An In atom (bonded to 6 O; 2.57 Å from the defect) at interstitial H (charge +1; as a hydroxyl; nearest metals Ga at 2.4 Å, In at 2.6 Å, In at 2.6 Å, In at 2.9 Å and Ga at 3.2 Å) in amorphous In-Ga-Zn oxide (In:Ga:Zn = 4:1:1) was studied in LAK on r2SCAN geometries (remark: such values missed their lab check, which had only other elements; a learned potential made the glass), where its QCC C_Q for In-115 equals 214 MHz.